Simulation summary

compound  space group  system  functional  result
Ni5AuZn6  Pmmm  +1% biaxial strain in the (100) plane  DFT (PBEsol)  longest distance from Zn to its first shell of neighbours 2.917 Å; strain normal to the (100) plane -1.508 %
monoclinic ZnGeN2 (zinc germanium nitride)  #14  biaxial ε∥ = +1.5%, (001) plane  DFT (PBEsol)  longest distance from Zn to its first shell of neighbours 2.085 Å; strain normal to the (001) plane -1.053 %
orthorhombic MgZnSiO4  #74  biaxial ε∥ = +0.8%, (001) plane  DFT (PBEsol)  longest distance from Zn to its first shell of neighbours 2.143 Å; strain normal to the (001) plane -0.882 %
monoclinic ordered Cd0.4Hg0.2Zn0.4S  #8  under uniaxial strain of +1% in the [010] direction  DFT (PBE)  longest distance from Zn to its first shell of neighbours 2.408 Å; mean transverse strain -0.318 %
orthorhombic ordered Cd0.5Zn0.5Te  #31  biaxial ε∥ = +2%, (001) plane  r2SCAN meta-GGA  longest distance from Zn to its first shell of neighbours 2.721 Å; strain normal to the (001) plane -1.272 %
monoclinic ordered ZnS0.5Se0.5  #8  biaxial ε∥ = +0.5%, (100) plane  DFT (PBEsol)  longest distance from Zn to its first shell of neighbours 2.448 Å; strain normal to the (100) plane -0.324 %
orthorhombic Na2ZnSi2O6  #43  -  DFT (PBE)  longest distance from Zn to its first shell of neighbours 1.987 Å
orthorhombic Zn3SO2  #36  -  DFT (PBE)  longest distance from Zn to its first shell of neighbours 2.024 Å
monoclinic SnZnO2 (tin zinc oxide)  #6  P = 16 GPa  r2SCAN+D3(BJ)  longest distance from Zn to its first shell of neighbours 2.049 Å; change in volume -15.86 %
Ti3Zn  Pmm2  +0.75% biaxial strain in the (001) plane  DFT (PBEsol)  longest distance from Zn to its first shell of neighbours 2.871 Å; strain normal to the (001) plane -0.622 %
orthorhombic Rb2Zn3GeAs4  #21  biaxial ε∥ = +1%, (001) plane  DFT (PBEsol)  longest distance from Zn to its first shell of neighbours 2.907 Å; strain normal to the (001) plane -0.817 %
monoclinic ordered Mg0.25Zn0.75O  #8  P = 2.5 GPa  DFT (PBEsol)  longest distance from Zn to its first shell of neighbours 1.982 Å; change in volume -1.710 %
orthorhombic Ca2PtZn intermetallic  #38  under uniaxial strain of +1.6% in the [010] direction  DFT (PBE)  longest distance from Zn to its first shell of neighbours 2.565 Å; mean transverse strain -0.453 %
monoclinic BaZnOSe  #6  biaxial ε∥ = +1.5%, (001) plane  DFT (PBE)  longest distance from Zn to its first shell of neighbours 2.029 Å; strain normal to the (001) plane -1.552 %
Li2Zn2GaSb  Pm  -2.4% biaxial strain in the (001) plane  DFT (PBE)  longest distance from Zn to its first shell of neighbours 3.032 Å; strain normal to the (001) plane 0.681 %
orthorhombic CdZn5O6 (cadmium zinc oxide)  #25  biaxial ε∥ = +0.8%, (001) plane  DFT (PBE)  longest distance from Zn to its first shell of neighbours 2.024 Å; strain normal to the (001) plane -1.248 %
NaZnHCl2  Pmmm  at 15 GPa  DFT (PBE)  longest distance from Zn to its first shell of neighbours 1.609 Å; change in volume -20.50 %
monoclinic Zn3P2O8  #15  under uniaxial strain of +0.8% in the [010] direction  DFT (PBE)  longest distance from Zn to its first shell of neighbours 2.034 Å; mean transverse strain -0.334 %
orthorhombic K4ZnP2 (potassium zinc phosphide)  #20  biaxial ε∥ = +1.5%, (001) plane  r2SCAN meta-GGA  longest distance from Zn to its first shell of neighbours 2.191 Å; strain normal to the (001) plane -0.957 %
orthorhombic MgZnSnO4 (magnesium zinc tin oxide)  #74  biaxial ε∥ = +2.4%, (001) plane  DFT (PBEsol)  longest distance from Zn to its first shell of neighbours 2.127 Å; strain normal to the (001) plane -3.536 %
monoclinic Mg4CdZnO6 (magnesium cadmium zinc oxide)  #10  P = 4 GPa  DFT (PBEsol)  longest distance from Zn to its first shell of neighbours 2.206 Å; change in volume -2.350 %
Nb4Zn3Al6Si3  Pmm2  -  DFT (PBEsol)  longest distance from Zn to its first shell of neighbours 2.913 Å
CdZn3Se4  Pmm2  +2.4% biaxial strain in the (100) plane  DFT (PBE)  longest distance from Zn to its first shell of neighbours 2.548 Å; strain normal to the (100) plane -1.696 %